{"compound": "monoclinic HfO2", "system": "(N(O) + N(O)) complex, charge -1, spin 1/2, on the O site with 4 Hf at a mean 2.20 Å and the O site with 4 Hf at a mean 2.20 Å, about Ci symmetry, nucleus: Hf with 5 O at 2.05 to 2.26 Å and 2 N at 2.11 to 2.25 Å, 2.11 Å from the atom with the most spin, mean of 2 alike", "method": "r2SCAN on HSE06 geometries", "remark": "this charge is never the stable one; the isotropic part lacks core polarization", "isotropic ¹⁷⁷Hf hyperfine coupling a [MHz]": -19.9, "axial ¹⁷⁷Hf hyperfine coupling b (A∥ = a + 2b) [MHz]": 2.69}
{"compound": "β-Si3N4(0001) with a mixed termination of 6.0 OH nm⁻² and 6.0 NH nm⁻²", "system": "etch step (*N)2(*NH)Si(OH) + HF(g) → (*N)2(*NH)SiF + H2O(g) (HF replacing OH, with a neighbouring group of the surface as the proton's relay), 1.50 nm² cell", "method": "HSE06-D3(BJ)//r2SCAN+rVV10 with a CCSD(T) cluster correction", "remark": "not checked against measurements; the surface is metastable, as it has a lower form", "adsorption energy before reaction (negative if bound) [eV]": -0.51, "reaction energy (from the separated reactants to the separated products) [eV]": -0.29, "reaction energy (from the separated reactants to the adsorbed products, before desorption) [eV]": -0.77, "desorption energy of the gaseous product [eV]": 0.48}
{"compound": "WF6 + HI → WF5I + HF (gas-phase protonolysis)", "method": "transition-state theory with Eckart tunneling on PBE0-D3(BJ)//ωB97X-D3(BJ)", "remark": "the same calculation in ωB97M-V missed its lab check on rates; part of the path wasn't followed, so the barrier may be higher", "log10 of the rate constant in cm³ molecule⁻¹ s⁻¹ (100 °C, high-pressure limit)": -29.2, "log10 of the rate constant in cm³ molecule⁻¹ s⁻¹ (200 °C, high-pressure limit)": -25.7, "log10 of the rate constant in cm³ molecule⁻¹ s⁻¹ (300 °C, high-pressure limit)": -23.4, "log10 of the rate constant in cm³ molecule⁻¹ s⁻¹ (400 °C, high-pressure limit)": -21.7}
{"compound": "a Ge dangling bond (backed by three Ge) near the interface of Al2O3 on Ge(001)", "system": "0.6 Å into the Ge from interface 2, the lower (001) face of Ge against Al2O3, total charge 0, reaction: Ge• + H2O → Ge-OH + H", "method": "r2SCAN+rVV10", "remark": "one path at one site in one model; the bonds that change differ from those named; the released atom ends up bonded, not free; the start is hardly a minimum; not checked against measurements", "forward barrier [eV]": 0.00}
{"compound": "HF-adsorbed anatase TiO2(101) (5.2 HF/nm², initially bare)", "system": "1.16 nm² cell", "method": "r2SCAN+rVV10", "shift of the vacuum level from the unmodified surface (against the potential deep in the slab) [eV]": 0.20}
{"compound": "Si(110) surface with each topmost Si atom capped by one hydrogen atom", "system": "reaction Si-H* + SiHCl3 → Si-Cl* + SiH2Cl2, 1.25 nm² cell", "method": "optB88-vdW//r2SCAN+rVV10", "remark": "r2SCAN+rVV10 missed its lab check on barriers", "activation barrier (from the adsorbed state) [eV]": 1.84, "transition-state energy (relative to the separated reactants) [eV]": 1.43}
{"compound": "amorphous Ga-Zn oxide (Ga:Zn = 5:1)", "system": "Ga atom (neighbours O at 1.86, 1.87 and 1.87 Å; nearest metal Ga at 2.94 Å; 1.53 Å from the defect) with the most spin in its sphere at an O vacancy (charge +1; the missing O was bonded to 2 Ga and 1 Zn; nearest metals Ga at 1.5 Å, Zn at 2.3 Å, Ga at 2.4 Å, Ga at 3.0 Å and Zn at 3.5 Å)", "method": "HSE06 on r2SCAN geometries", "remark": "not checked against measurements; a learned potential made the glass; this method's Ga and In couplings were 30 to 70% too small in two measured radicals; the isotropic part lacks core polarization; this form is never the stable one in HSE06", "isotropic ⁶⁹Ga hyperfine coupling [MHz]": 2838, "principal ⁶⁹Ga hyperfine value (smallest in size) [MHz]": 2751, "principal ⁶⁹Ga hyperfine value (middle in size) [MHz]": 2752, "principal ⁶⁹Ga hyperfine value (largest in size) [MHz]": 3011}
{"compound": "bare Cu(111) versus methylated amorphous SiO2 (SiOCH model) with 2.8 Si-CH3 per nm² and 1.4 OH per nm²", "system": "initial uptake of (2,4-dimethylpentadienyl)(ethylcyclopentadienyl)ruthenium after the inhibitor bis(dimethylamino)dimethylsilane (100 Pa; a full layer wherever it stays), precursor at 10 Pa", "method": "transition-state theory on r2SCAN+rVV10 (no better than guessing on published processes)", "remark": "this method missed its lab check on sticking probabilities; first steps on ideal surfaces, not a film's selectivity; one patch of a glass that a learned potential made; the slab may have a lower form; this approach missed its lab check on selectivity; uptake on Cu(111) may be too high; uptake on SiOCH is rough", "log10 of the uptake rate on Cu(111) over that on SiOCH (150 °C)": 18.9, "log10 of the uptake rate on Cu(111) over that on SiOCH (250 °C)": 14.3, "log10 of the uptake rate on Cu(111) over that on SiOCH (350 °C)": 11.7}
{"compound": "amorphous InGaZnO4", "system": "Ga atom (bonded to 4 O; 3.91 Å from the defect) at an O vacancy holding one H (charge -1; as H on metal; the missing O was bonded to 1 In, 2 Ga and 1 Zn; nearest metals Ga at 2.0 Å, Zn at 2.0 Å, Ga at 2.2 Å, In at 2.4 Å and Zn at 3.3 Å)", "method": "HSE06 on r2SCAN geometries", "remark": "such values missed their lab check; a learned potential made the glass; it may ionize in a larger cell; metals trap two of the electrons, and in HSE06 such forms are almost never as stable as charge +1", "quadrupole coupling C_Q of ⁷¹Ga [MHz]": 19.8}
{"compound": "Rh5Ca2B4", "space_group": "Fmmm", "system": "r2SCAN structure, axes a < b < c", "method": "r2SCAN+SOC", "ballistic conductance per area (across the (111) plane) [×10¹⁵ S/m²]": 0.408}
{"compound": "otherwise H-terminated 4H-SiC(000-1) with bilayer steps", "system": "reaction SiHCl(g) → SiHCl* (addition to dangling bonds; the Si atom bridges the two sites) at an atom of a step's edge and a top atom bonded to it (bare Si and bare C), 2.62 nm² cell", "method": "r2SCAN+rVV10", "remark": "this method missed its lab check on barriers; no saddle was found", "activation barrier (from the start of the path) [eV]": 0.00}
{"compound": "InSb", "system": "Al(i) defect", "method": "r2SCAN+rVV10 with HSE06 band edges", "remark": "a lower state may be missing; this method missed its lab check", "highest stable charge [e]": 1, "lowest stable charge [e]": 0.00}